DFT results

CH3CHCH2 on Co(0001) / detailed balance with unit sticking on optB88-vdW//rev-vdW-DF2 (remark: the same calculation in rev-vdW-DF2 missed its lab check on binding energies) / log10(kd/s⁻¹) for desorption at 200 °C 6.4 / log10(kd/s⁻¹) for desorption at 300 °C 8.3 / log10(kd/s⁻¹) for desorption at 400 °C 9.7